CdMgSSe [P3m1], under 2 GPa pressure
functional: r2SCAN
length of lattice vector a: 4.125 Å
lattice constant c: 6.742 Å
crystallographic density D$_{x}$: 4.141 g/cc
mean nearest-neighbour distance: 2.501 Å
shortest Mg nearest-neighbour distance: 2.466 Å
first-shell Mg bond distance (max.): 2.548 Å

MoRhTaW [P4mm]
functional: r2SCAN
mean density of states in a window of roughly ±0.2 eV centred on E$_{F}$: 0.880 states/eV per atom
avg. Fermi velocity v$_{F}$: 3.492 10⁵ m/s
Drude plasma energy ħω_p averaged over directions: 4.872 eV
intraband plasma frequency ω$_{p}$ (E ∥ ab): 4.973 eV
bare c-axis plasma frequency ω$_{p}$,c: 4.665 eV
direction-averaged ρλ: 9.117 10⁻¹⁶ Ω m²

BaH$_{2}$N$_{2}$Sr [Amm2]
functional: MACE-MPA-0 (machine-learned potential)
V/N: 17 Å3/atom

MgSiZn [F$\bar{4}$3m], in the unit cell of MgZnGa
functional: PBEsol
remark: without LO-TO splitting
highest Γ-point phonon frequency: 227 cm^-1

Al$_{2}$Fe$_{7}$ [P$\bar{3}$m1], under 3 GPa pressure
functional: HSE06
calculated E$_{gap}$: 0.0 eV

InGaAs2 [R-3m]
functional: HSE06
V/N: 26 Å3/atom

Ag$_{2}$S$_{2}$SeSiTeZn [Cm]
functional: LDA
V/N: 22 Å3/atom

Sn3O4 [P21/c]
functional: rVV10
V/N: 17 Å3/atom

Ag$_{2}$BiSbSe$_{4}$ [P2/m]
functional: rev-vdW-DF2
V/N: 25 Å3/atom

NPY$_{10}$ [P2/m]
functional: r2SCAN
minimum optical phonon frequency ω$_{min}$ at the Γ point (imaginary modes negative): 31.26 cm^-1

Cd$_{2}$K$_{2}$SSe$_{2}$ [C2/m]
functional: PBEsol
minimum optical phonon frequency ω$_{min}$ at the Γ point (imaginary modes negative): 28.55 cm^-1
mean clamped-ion dielectric constant: 5.337
mean long-wavelength refractive index: 2.310

Ba$_{2}$CaO$_{6}$Ru [I4/m]
functional: HSE06
remark: not the ground state
magnetic moment per atom: 0.2 μ_B/atom

La4Pt2Cu5Ag [Fmm2]
functional: HSE06
mean density of states in a window of roughly ±0.4 eV centred on E$_{F}$: 0.533 states/eV per atom

Ba$_{2}$LiO$_{4}$Sc [P4/mmm]
functional: LDA
V/N: 16 Å3/atom

AsB$_{5}$N$_{4}$ [Imm2]
functional: PET-OMat-S (machine-learned potential)
minimum optical phonon frequency ω$_{min}$ at the Γ point (imaginary modes negative): 225.6 cm^-1

MoNbSi$_{4}$ [C2/m], under 1.5 GPa pressure
functional: r2SCAN
minimum optical phonon frequency ω$_{min}$ at the Γ point (imaginary modes negative): 201.3 cm^-1